Within MACE-MPA-0 (machine-learned potential), Ga2Mn2YC (space group P4/mmm) is found to have a frequency of the lowest Γ-point optical mode (negative values denote imaginary frequencies) of -48.32 cm^-1.
Within HISS+SOC, MgAuCa2 (space group P4/mmm) is found to have a frequency of the lowest Γ-point optical mode (negative values denote imaginary frequencies) of 25.24 cm^-1.
PtPdPb4 (space group P4/mmm) was studied in GGA-PBEsol, where its frequency of the lowest Γ-point optical mode (negative values denote imaginary frequencies) equals 39.92 cm^-1.
Within PET-OMat-S (machine-learned potential), HfAuAg (space group I4mm) is found to have a frequency of the lowest Γ-point optical mode (negative values denote imaginary frequencies) of 99.76 cm^-1.
Al3PdSr (space group I4mm) (strained +1.12% in shear between [001] and [110]) was studied in HISS, where its frequency of the lowest Γ-point optical mode (negative values denote imaginary frequencies) equals 107.4 cm^-1.
Within HSE12, PtIrMoW (space group Pmmm) is found to have a frequency of the lowest Γ-point optical mode (negative values denote imaginary frequencies) of 86.57 cm^-1.
Within GGA-PBEsol, Zn2NbTi (space group P4/mmm) (under uniaxial strain of -2% in the [100] direction) is found to have a frequency of the lowest Γ-point optical mode (negative values denote imaginary frequencies) of 153.2 cm^-1.
Ag3TeF (space group R3) was studied in PBEsol+D3 (remark: doubtful: it relaxed to a cell whose proportions differ from the given one's by over 8%), where its frequency of the lowest Γ-point optical mode (negative values denote imaginary frequencies) equals 71.29 cm^-1.